Computed values

compound, symmetry, functional, result
triclinic Bi₂SiTe₅, P1̄, r2SCAN+rVV10, density 6.62 g/cm³; energy above competing phases 24 meV/atom; cohesive energy 3.00 eV/atom; states at Fermi level 0.15 per eV per atom
monoclinic F₈SeTi, P2₁/c, r2SCAN+rVV10, density 3.38 g/cm³; energy above competing phases -8 meV/atom; cohesive energy 4.22 eV/atom